First-principles data

Calculations on the reaction Ni(CO)4* → Ni(CO)3* + CO* on Ni-terminated δ-Ni2Si(100) (axes b < a < c) precovered with 13.4 Si per nm² (1.05 nm² cell) with harmonic transition-state theory on r²SCAN+rVV10//rev-vdW-DF2 (remark: the same calculation in rev-vdW-DF2 missed its lab check on clean surfaces' barriers; the surface itself rearranges; may be too fast, as any rise to the separated fragments isn't counted) yield a log10 of the forward rate constant in s⁻¹ at 200 °C of 6.3, a log10 of the forward rate constant in s⁻¹ at 300 °C of 7.4 and a log10 of the forward rate constant in s⁻¹ at 400 °C of 8.2.
With r²SCAN, we obtain for a Re dopant on a Ti site in orthorhombic TiSi2 (#70) (remark: not checked against measurements) a solution energy of Re relative to bulk Re and bulk Ti of 0.42 eV.
With HSE06 ΔSCF, we obtain for a Ga atom (bonded to 4 O at 1.81 to 1.91 Å; 3.0 Å from the defect's centre; 2.1 Å into the amorphous In3GaZn2O8 from the interface) at an O vacancy (charge +2; 0.6 Å into the amorphous In3GaZn2O8 from the interface) in a stack of a-Al2O3 on a-In3GaZn2O8 (remark: atoms' shifts narrowly missed their lab check; one small model of the interface; includes a wider rearrangement of the stack; atoms move off their sites) a Ga 2p CLS vs. the same atom with the defect absent of 0.09 eV.
With TASK, we obtain for an As dangling bond (backed by two Ga and one As) with Se in place of the As near the interface of Al2O3 on As-terminated GaAs(001) (1.2 Å into the GaAs from interface 2, the lower As-terminated (001) face of GaAs against Al2O3) (remark: one site in one model; the same calculation in HSE06 missed its lab check) an Et − Ev (0/-1), GaAs of 0.81 eV and an Et − Ev (-1/-2), GaAs of 1.07 eV.
With optB88-vdW//rev-vdW-DF2, we obtain for CHCCHCC adsorbed on Al-terminated NiAl(100) (remark: the same calculation in rev-vdW-DF2 missed its lab check) a formation energy relative to CH4(g) and H2(g) of 5.79 eV.
Calculations on a complex of a Hf dopant on an Al site and a Zn dopant on an Al site in wurtzite AlN (#186) (ground-state configuration in each charge state) with r²SCAN (remark: not checked against measurements) yield a relaxation volume of the defect with charge +1, electron chemical potential at the VBM of 11.2 Å^3, a relaxation volume of the defect with charge +1, electron chemical potential at the CBM of 17.9 Å^3, a strain derivative of the defect formation energy, dE_f/dε, for biaxial tension in the (001) plane, q = +1, EF at the VBM of -232 meV/%, a dE_f/dε for uniaxial stress ∥ [100] (ε > 0 in tension, q = +1, EF = E_VBM, min. over orientations) of -84 meV/% and a maximum strain derivative of the defect formation energy over orientations, uniaxial tension along [100], charge state +1, Fermi level at the VBM of -82 meV/%.
Calculations on Zr-doped W(110) (one substitutional Zr in the topmost layer) with rev-vdW-DF2 (remark: this method missed its lab check on pure metals) yield an energy to replace one tungsten atom with zirconium using the elemental solids as reservoirs of -1.24 eV and a ΔE_seg (this site minus the equivalent site at 4.4 Å depth) of -1.16 eV.
With HSE06, we obtain for Ir on Sn's site in rutile SnO2 (P42/mnm) (charge +1, spin 1, about D2h symmetry, nucleus: Sn with 6 O at 2.05 to 2.15 Å, 3.73 Å from the atom with the most spin, mean of 4 alike) (remark: the isotropic part lacks core polarization) an isotropic ¹¹⁹Sn hyperfine coupling constant A_iso of 5.11 MHz and an anisotropic ¹¹⁹Sn hyperfine coupling constant b (A∥ = a + 2b) of -1.85 MHz.
With ωB97M-V/SMD//B3LYP-D4, we obtain for the aqueous cleavage of the Si-O bond of Si(OSiH3)F2-OSiH3 (a cluster model of SiO2) by F⁻ (1 further explicit water, etchant at 1 mol/L, associative path) (remark: this method missed its lab check; with so few waters the separated reactants lie too high, so the etchant seems too reactive) a Gibbs free energy of the reactant complex relative to the separated reactants at 25 °C of 25.3 kJ/mol, a ΔG‡(TS1) vs. separated reactants (Si–F formation, 25 °C) of 33.3 kJ/mol, a free energy of intermediate 1 (adduct) at 25 °C with respect to the separated reactants of -53.4 kJ/mol, a G(INT2, adduct) − G(separated reactants) at 25 °C of -25.9 kJ/mol, a Gibbs energy ΔG at 25 °C of transition state 3 (silicon–oxygen bond cleavage accompanied by hydrogen transfer) referenced to infinitely separated reactants of 32.5 kJ/mol and a ΔG(separated reactants → product complex) at 25 °C of -44.1 kJ/mol.
With r²SCAN+rVV10, we obtain for wurtzite Al0.75Sc0.25N with Si on 2.08% of the cation sites and C on 2.08% of the anion sites (zero pressure, single Al35Sc12SiCN47 SQS realization, lowest switching path found with all atoms free to move independently, 48 f.u.) a volume per cation site at the transition state of 22.61 Å^3, a c/a ratio at the saddle point of 1.519 and a theoretical bandgap energy (at the transition state) of 3.0 eV.
With r²SCAN, we obtain for an O atom (bonded to 3 In and 1 Zn; 3.37 Å from the defect) at an O vacancy holding two H (charge 0; as two H on metals; the missing O was bonded to 1 In and 2 Ga; nearest metals In at 1.9 Å, Ga at 2.0 Å, Ga at 2.5 Å, Ga at 3.2 Å and Ga at 3.6 Å) in amorphous 2:3:1 indium-gallium-zinc oxide (remark: such values missed their lab check; a learned potential made the glass; includes a lasting rearrangement of the glass) a ¹⁷O C_Q of 2.90 MHz and a quadrupolar asymmetry parameter ηQ of 0.43.
With PBEsol, we obtain for the band of the scissor of CH2 bonded to C and Mo (one mode per cell) at the reacting site after the step O-MoCl4* + AlEt3 → O-MoEtCl3* + AlEt2Cl (earlier: MoCl5 binds at O-H and loses Cl as HCl) on α-cristobalite SiO2(101) surface with 4.9 single silanol groups per nm² (1.6 nm² supercell) (remark: not checked against measurements; another conformer than in r2SCAN+rVV10; the product may have lower forms) a per-cell infrared absorption intensity for light polarized normal to the surface of 4.6 km/mol.